* Zn3CdAl2P2N8 [P1, triclinic]: r2SCAN (remark: without LO-TO splitting) highest phonon wavenumber at q = 0 (without LO–TO splitting) 963 cm-1